Calculated properties

crystal  symmetry  theory  spectral width of the indefinite-permittivity range [eV]  mean ε2 over 800–2500 nm (interband only, no Drude term)
intermetallic TiNi$_5$Al$_2$  I4/mmm  DFT (r2SCAN)  0.00  39
intermetallic HfZn$_8$  I4/mmm  DFT (r2SCAN)  0.00  45
intermetallic Sc$_3$Pd$_2$Ag  P4/mmm  DFT (r2SCAN)  0.00  16
TaNb  Cmmm  DFT (r2SCAN)  0.00  9.1
intermetallic Ca$_3$ZnGa$_3$  C2/m  DFT (r2SCAN)  0.00  27
intermetallic Mg$_4$In  I4/m  DFT (r2SCAN)  0.00  68
intermetallic Mg$_2$Ni$_3$Al  R$\bar{3}$m  DFT (r2SCAN)  0.00  54
calcium platinum boride (CaPt$_4$B)  P6/mmm  DFT (r2SCAN)  0.00  38
ordered Sr$_{0.5}$Ca$_{0.5}$Au$_2$  Immm  DFT (r2SCAN)  0.25  9.5
intermetallic Ag$_2$Zn$_3$Al$_7$  P2/m  DFT (r2SCAN)  0.00  87
strontium lanthanum germanide (SrLaGe$_3$)  Cmcm  DFT (r2SCAN)  0.00  32
intermetallic V$_3$Mo$_2$Fe  P4/mmm  DFT (r2SCAN)  0.00  66
Y$_6$SbTe$_3$S$_2$  C2/m  r2SCAN+rVV10  0.42  16
intermetallic Ba$_2$Ag$_3$Sn$_6$  P$\bar{6}$2m  DFT (r2SCAN)  0.00  40
intermetallic Sc$_4$Pt$_2$Cu  R$\bar{3}$m  DFT (r2SCAN)  0.00  31
intermetallic La$_2$AuIn$_7$  P4mm  DFT (r2SCAN)  0.00  51